Si2(CN2)N2 in Aea2, point defect H_i by HSE06 hybrid DFT -> trap level Et − Ev (+/-) 2.80 eV, trap depth Ec − Et (+/-) 3.00 eV
3R-MoSeS, point defect Se_Mo by r²SCAN+rVV10 with HSE06 band edges -> trap level Et − Ev (0/-) 0.59 eV, trap depth Ec − Et (0/-) 0.78 eV, trap level Et − Ev (-/2-) 1.10 eV, trap depth Ec − Et (-/2-) 0.27 eV
MgCdTe2 in Cm, point defect V_Cd, 2a (0.75, 0, 0.25) by HSE06 hybrid DFT (remark: further charges may be stable) -> trap level Et − Ev (2+/0) 0.56 eV, trap depth Ec − Et (2+/0) 1.83 eV, trap level Et − Ev (0/-) 0.74 eV, trap depth Ec − Et (0/-) 1.65 eV, trap level Et − Ev (-/2-) 0.83 eV, trap depth Ec − Et (-/2-) 1.56 eV
Bi2MgO4 in C2/m, point defect V_Bi by r²SCAN with HSE06 band edges -> trap level Et − Ev (0/-) 0.93 eV, trap depth Ec − Et (0/-) 2.30 eV, trap level Et − Ev (-/2-) 1.08 eV, trap depth Ec − Et (-/2-) 2.15 eV, trap level Et − Ev (2-/3-) 1.21 eV, trap depth Ec − Et (2-/3-) 2.02 eV
BiGaTeO6 in P312, point defect Mg_Ga by r²SCAN with HSE06 band edges -> trap level Et − Ev (0/-) 0.01 eV, trap depth Ec − Et (0/-) 3.57 eV
ferroelectric orthorhombic HfO2, point defect S_O, 4a (0.13, 0.43, 0.36) by HSE06 hybrid DFT -> trap level Et − Ev (4+/2+) 1.18 eV, trap depth Ec − Et (4+/2+) 4.90 eV, trap level Et − Ev (2+/0) 1.97 eV, trap depth Ec − Et (2+/0) 4.12 eV
perovskite KMgF3, point defect Li_Mg by r²SCAN with HSE06 band edges (remark: further charges may be stable) -> trap level Et − Ev (0/-) 2.60 eV, trap depth Ec − Et (0/-) 7.01 eV
chalcopyrite AgGaSe2, point defect Se_Ga by r²SCAN+rVV10 with HSE06 band edges -> trap level Et − Ev (+/0) 0.48 eV, trap depth Ec − Et (+/0) 0.96 eV, trap level Et − Ev (0/-) 0.74 eV, trap depth Ec − Et (0/-) 0.70 eV, trap level Et − Ev (-/2-) 1.40 eV, trap depth Ec − Et (-/2-) 0.04 eV
CdZn3S4 in P-43m, point defect S_Zn by HSE06 hybrid DFT (remark: further charges may be stable) -> trap level Et − Ev (+/0) 0.61 eV, trap depth Ec − Et (+/0) 2.33 eV, trap level Et − Ev (0/2-) 2.23 eV, trap depth Ec − Et (0/2-) 0.71 eV
InN in F-43m, point defect Zr_In by r²SCAN with HSE06 band edges (remark: further charges may be stable; Its formation energy is below zero at every Fermi level, so either the crystal takes up this defect in bulk, or a competing phase that would limit it isn't listed) -> trap level Et − Ev (+/0) 0.46 eV, trap depth Ec − Et (+/0) 0.01 eV
NH4ScAs2O7 in P21/c, point defect F_O, reduced coordinates (0.15, 0.6, 0.02), position 4e by HSE06 hybrid DFT (remark: The perfect crystal gains by a distortion that a defect or a carrier set off in another calculation, so it is probably unstable at 0 K, and these numbers are for the undistorted form) -> trap level Et − Ev (+/-) 3.17 eV, trap depth Ec − Et (+/-) 2.72 eV
CaGaO(BO3) in Ccc2, point defect V_O, 8d: 0.15, 0.37, 0.73 by DD-RSH-CAM (remark: further charges may be stable) -> trap level Et − Ev (2+/0) 5.28 eV, trap depth Ec − Et (2+/0) 3.07 eV
Cu2InGaS4 in I-4, point defect N_S by r²SCAN with HSE06 band edges -> trap level Et − Ev (0/-) 0.78 eV, trap depth Ec − Et (0/-) 0.89 eV
Sr4Nb2O9 in P63/m, Sr vacancy, site 4f at 1/3 2/3 0.14 by r²SCAN with HSE06 band edges (remark: further charges may be stable) -> trap level Et − Ev (2+/0) 0.74 eV, trap depth Ec − Et (2+/0) 4.68 eV, trap level Et − Ev (-/2-) 1.76 eV, trap depth Ec − Et (-/2-) 3.66 eV
GeAs2O4 in P21/c, point defect V_O, reduced coordinates (0.46, 0.11, 0.75), position 4e by DD-RSH-CAM (remark: further charges may be stable) -> trap level Et − Ev (2+/0) 1.60 eV, trap depth Ec − Et (2+/0) 3.40 eV
BaSi2O5 in C2/c, point defect O_i by HSE06 hybrid DFT (remark: further charges may be stable) -> trap level Et − Ev (2+/+) 0.42 eV, trap depth Ec − Et (2+/+) 6.15 eV, trap level Et − Ev (+/0) 1.32 eV, trap depth Ec − Et (+/0) 5.26 eV, trap level Et − Ev (0/2-) 3.20 eV, trap depth Ec − Et (0/2-) 3.37 eV
Te2SeO7 in Pmn21, point defect O_i by r²SCAN+rVV10 with HSE06 band edges (remark: further charges may be stable) -> trap level Et − Ev (0/2-) 1.63 eV, trap depth Ec − Et (0/2-) 2.92 eV
CaP4O11 in Cmce, point defect Li_Ca by DD-RSH-CAM (remark: further charges may be stable) -> trap level Et − Ev (0/-) 3.71 eV, trap depth Ec − Et (0/-) 7.12 eV
IrSiS in P21/c, point defect V_Ir by r²SCAN with HSE06 band edges -> trap level Et − Ev (+/0) 0.79 eV, trap depth Ec − Et (+/0) 1.02 eV, trap level Et − Ev (0/-) 1.13 eV, trap depth Ec − Et (0/-) 0.68 eV
scheelite-type BaMoO4, point defect Nb_Mo by r²SCAN with HSE06 band edges -> trap level Et − Ev (2+/+) 0.93 eV, trap depth Ec − Et (2+/+) 4.66 eV, trap level Et − Ev (0/-) 1.82 eV, trap depth Ec − Et (0/-) 3.77 eV
Cd4ZnTe5 in R3m, Zn vacancy by HSE06 hybrid DFT (remark: further charges may be stable) -> trap level Et − Ev (2+/0) 0.16 eV, trap depth Ec − Et (2+/0) 1.41 eV, trap level Et − Ev (0/2-) 0.56 eV, trap depth Ec − Et (0/2-) 1.01 eV
AgSnO(PO4) in C2/c, point defect N_O, Wyckoff site 8f, x = 0.09, y = 0.22, z = 0.63 by HSE06 hybrid DFT -> trap level Et − Ev (0/-) 1.39 eV, trap depth Ec − Et (0/-) 1.80 eV
W2O3(PO4)2 in Pnma, point defect H_i by HSE06 hybrid DFT (remark: further charges may be stable) -> trap level Et − Ev (+/0) 3.26 eV, trap depth Ec − Et (+/0) 0.70 eV
RbIn5S8 in C2/m, point defect S_In, lattice site 4i, frac. coords [0.21, 0, 0.84] by HSE06 hybrid DFT -> trap level Et − Ev (+/-) 1.50 eV, trap depth Ec − Et (+/-) 0.83 eV